DFT results

crystal  system  method  remark  result
decomposition of surface-bound AlH₂Cl to surface-bound AlHCl and hydrogen adatom on Cu(111)  -  RPBE//rev-vdW-DF2  -  energy barrier for the surface reaction from the adsorbed initial state 0.02 eV; E_TS relative to the gas-phase reactant -0.98 eV
reaction CpH* → (Cp)* + H* on Ni/Si-terminated NiSi(010) (axes b < a < c)  -  rev-vdW-DF2  this method missed its lab check  energy barrier for the surface reaction from the adsorbed initial state 0.95 eV; E_TS relative to the gas-phase reactant -1.37 eV
detachment of the CCHCHCHCH ring from Co(cyclo[CCHCHCHCH])* on Co(0001), with both the ring and Co remaining adsorbed  -  RPBE//rev-vdW-DF2  the saddle has no imaginary mode on a rigid slab  energy barrier for the surface reaction from the adsorbed initial state 0.74 eV
reaction O2* → 2 O* on Ir(111) precovered with 1.9 (MeCp) per nm²  supercell area of 1.61 nm²  rev-vdW-DF2  this method missed its lab check on clean surfaces' barriers  energy barrier for the surface reaction from the adsorbed initial state 0.08 eV; reverse barrier height, E_b,rev, from products at infinite separation on the surface 2.38 eV
dissociation of Al(acac)(CH₃)₂* into Al(CH₃)₂* and acac* on Al/Sc-terminated Al₃Sc(111)  acac: acetylacetonate  rev-vdW-DF2  this method missed its lab check; an earlier saddle may be higher  energy barrier for the surface reaction from the adsorbed initial state 0.33 eV; E_TS relative to the gas-phase reactant -1.18 eV
reaction Mo((CH3)3CN)2(N(CH3)2)2* → Mo((CH3)3CN)2(N(CH3)2)* + N(CH3)2* on Mo(110) precovered with 9.1 O per nm²  supercell area of 1.75 nm²  optB88-vdW//rev-vdW-DF2  the same calculation in rev-vdW-DF2 missed its lab check on clean surfaces' barriers; the layer rearranges into a higher form than its reference, and a lower one may exist; the saddle has no imaginary mode on a rigid slab  energy barrier for the surface reaction from the adsorbed initial state 0.25 eV
reaction Rh(Cp)* → Rh* + (Cp)* on Rh(111)  -  r2SCAN+rVV10//rev-vdW-DF2  the same calculation in rev-vdW-DF2 missed its lab check; DFT didn't follow the whole path; the slab's lower magnetic state isn't used  energy barrier for the surface reaction from the adsorbed initial state 0.66 eV
surface reaction MoO(NH₃)Cl₂(ads) → MoO(HCl)(NH₂)Cl(ads) on Mo/N-terminated β-Mo₂N(001)  -  RPBE//rev-vdW-DF2  only an estimate, as no saddle converged  energy barrier for the surface reaction from the adsorbed initial state 1.98 eV
*CH₂N → *HCN + *H on NiSi₂(111) (Si-terminated)  -  r2SCAN+rVV10//rev-vdW-DF2  the same calculation in rev-vdW-DF2 missed its lab check; the barrier may be too low, as DFT didn't follow the whole path  energy barrier for the surface reaction from the adsorbed initial state 1.30 eV
Ta(NH₃)Cl* dissociation into TaCl* + NH₃* on the nitrogen-terminated (101̄1) surface of ε-TaN  -  RPBE//rev-vdW-DF2  -  energy barrier for the surface reaction from the adsorbed initial state 0.57 eV
CH₃CH₂CH₂* → CH₃CHCH₂* + H* on Co/Si-terminated CoSi(100)  -  r2SCAN+rVV10//rev-vdW-DF2  the same calculation in rev-vdW-DF2 missed its lab check; the slab's lower magnetic state isn't used  energy barrier for the surface reaction from the adsorbed initial state 0.78 eV
Ti(CH₃)₂* → Ti(CH₂)(CH₃)* + H* on N/Ti-terminated TiN(100)  -  rev-vdW-DF2  this method missed its lab check; the barrier may be too low, as DFT didn't follow the whole path; the top lies below the separated reactants or products  energy barrier for the surface reaction from the adsorbed initial state 0.67 eV
the reaction CHCHCH* → C2H2* + CH* on Si-terminated MnP-type RhSi(011) (axes b < a < c)  -  rev-vdW-DF2  this method missed its lab check  energy barrier for the surface reaction from the adsorbed initial state 2.04 eV
the reaction SiClI3* → SiI3* + Cl* on Si-terminated tetragonal WSi2(112)  -  r2SCAN+rVV10//rev-vdW-DF2  the same calculation in rev-vdW-DF2 missed its lab check; an adsorbate has partly split  energy barrier for the surface reaction from the adsorbed initial state 0.50 eV
reaction Ru(EtCp)(dmpd)* → Ru(cyclo[C(CHCH3)CHCHCHCH])(dmpd)* + H* on Ru(0001) precovered with 0.6 (EtCp) per nm²  1.59 nm² cell, dmpd: 2,4-dimethylpentadienyl  r2SCAN+rVV10//rev-vdW-DF2  the same calculation in rev-vdW-DF2 missed its lab check on clean surfaces' barriers  energy barrier for the surface reaction from the adsorbed initial state 0.32 eV; ΔE_a,app (covered − clean), with gas-phase reference states 0.35 eV
decomposition SiCl₃I* → SiCl₃* + I* over Ni-terminated δ-Ni₂Si(100), indexed with b < a < c  -  r2SCAN+rVV10//rev-vdW-DF2  the same calculation in rev-vdW-DF2 missed its lab check  energy barrier for the surface reaction from the adsorbed initial state 0.59 eV; E_TS relative to the gas-phase reactant -0.92 eV
reaction CH3CH2CH2C* → CH3CH2CHC* + H* on Si-terminated ZrSi2(021) (axes c < a < b)  -  r2SCAN+rVV10//rev-vdW-DF2  the same calculation in rev-vdW-DF2 missed its lab check  energy barrier for the surface reaction from the adsorbed initial state 0.86 eV
the reaction CH2NH* → CHNH* + H* on Si-terminated tetragonal MoSi2(112)  -  rev-vdW-DF2  this method missed its lab check  energy barrier for the surface reaction from the adsorbed initial state 1.14 eV; E_TS relative to the gas-phase reactant -0.62 eV
the reaction SiHI* → SiI* + H* on Si-terminated PtSi(011) (axes b < a < c)  -  RPBE//rev-vdW-DF2  -  energy barrier for the surface reaction from the adsorbed initial state 0.45 eV
reaction SiH₄* → SiH₃* + H* on Ru/Si-terminated CsCl-type RuSi(110)  -  optB88-vdW//rev-vdW-DF2  the same calculation in rev-vdW-DF2 missed its lab check; it probably has a faster way to split  energy barrier for the surface reaction from the adsorbed initial state 0.36 eV; E_TS relative to the gas-phase reactant -1.01 eV
dissociation of NH₃* into NH₂* and H* on the Si-terminated HfSi(210) surface (lattice parameters b < c < a)  -  rev-vdW-DF2  this method missed its lab check  energy barrier for the surface reaction from the adsorbed initial state 1.18 eV; E_TS relative to the gas-phase reactant -0.13 eV
reaction chain-C6* → CCCCC* + C* on Si-terminated C54-TiSi2(111)  chain-C6: a chain of bare carbon atoms  r2SCAN+rVV10//rev-vdW-DF2  the same calculation in rev-vdW-DF2 missed its lab check; the surface itself rearranges  energy barrier for the surface reaction from the adsorbed initial state 1.38 eV
CH₂NH₂ dissociation into CH₂ and NH₂ on the Al-terminated (110) surface of γ-TiAl  -  optB88-vdW//rev-vdW-DF2  the same calculation in rev-vdW-DF2 missed its lab check  energy barrier for the surface reaction from the adsorbed initial state 0.82 eV
*SiH₃F → *SiH₃ + *F on TaSi₂(101̄2) (Si-terminated)  -  optB88-vdW//rev-vdW-DF2  the same calculation in rev-vdW-DF2 missed its lab check  energy barrier for the surface reaction from the adsorbed initial state 0.54 eV; E_TS relative to the gas-phase reactant -0.28 eV